compound  symmetry  system  method  remark  result
pristine monoclinic ZrO₂(1̄11)  -  P atom (bonded to 3 H, and to Zr of the surface) of intact adsorbed PH3, θ = 0.75 nm⁻²  r2SCAN+rVV10  -  d_P-H 1.41 angstrom; d(P–Zr_surf) 2.88 angstrom; height relative to the topmost heavy atom of the surface before adsorption 1.7 angstrom
3C-SiC  F4̄3m  P_Si-Hᵢ pair, 3C polytype, charge 0, C3v symmetry  HSE06 at r2SCAN's lattice  the defect has a further local mode, which wasn't calculated  bond length r(P–H) in the defect centre 1.750 angstrom